tungsten (110) (clean starting surface, added oxygen coverage 1.2 nm⁻²), recoil ejection of O from the surface, individual trajectory of oxygen recoiling perpendicularly outward from the very top of the slab, initial kinetic energy 7.635 eV, 3 O–W bonds to the surface, 0 K, 0.85 nm² cell / r2SCAN molecular dynamics / E_kin,⊥ of the O atom at 5.82 fs: 6.00 eV / E_kin,⊥ of the O atom at 12.95 fs: 3.25 eV / E_kin,⊥ of the O atom at 23.22 fs: 1.52 eV / E_kin,⊥ of the O atom at 34.91 fs: 0.91 eV / E_kin,⊥ of the O atom at 52.47 fs: 0.56 eV
α-cristobalite SiO2(101) with 4.9 Si-CH3 per nm², recoil ejection of O from the surface, outward normal impulse on the oxygen atom, bound to the surface via 2 silicon neighbors and recessed 2.45 Å from the highest atom, recoil energy 11.92 eV, one trajectory in a 1.63 nm² cell at 0 K / r2SCAN molecular dynamics / E_kin,⊥ of the O atom at 78.77 fs: 0.38 eV / E_kin,⊥ of the O atom at 102.56 fs: 0.36 eV / E_kin,⊥ of the O atom at 127.67 fs: 0.34 eV / E_kin,⊥ of the O atom at 151.67 fs: 0.31 eV
bare amorphous HfO2, recoil ejection of O from the surface, individual trajectory of oxygen recoiling perpendicularly outward from the very top of the slab, initial kinetic energy 10.46 eV, 2 O–Hf bonds to the surface, 0 K, 1.19 nm² cell / r2SCAN molecular dynamics (remark: a learned potential made the glass) / E_kin,⊥ of the O atom at 4.93 fs: 8.71 eV / E_kin,⊥ of the O atom at 10.66 fs: 5.61 eV / E_kin,⊥ of the O atom at 16.67 fs: 3.42 eV / E_kin,⊥ of the O atom at 25.9 fs: 2.14 eV / E_kin,⊥ of the O atom at 36.91 fs: 1.50 eV / E_kin,⊥ of the O atom at 49.61 fs: 1.11 eV